Task: estimate the DFT-LDA result for the (100) surface of Y2Mo2Ge2C [C2/m] (9.2 Å film).
Answer: DOS within ~0.2 eV of E_F 0.603 states/eV per atom